DFT results

Calculations on EuPbTe2 in R-3m (uniaxial strain ε = -0.8% along [0001]) with PBE yield a volume of 35.5 Å³ per atom.